DFT results

r2SCAN with HSE06's shift predicts that Sb–Te–Se–S glass (40 at.% Sb, 9 at.% Te, 10 at.% Se and 41 at.% S) (remark: a learned potential made the glass) has a n at 1550 nm of 3.100.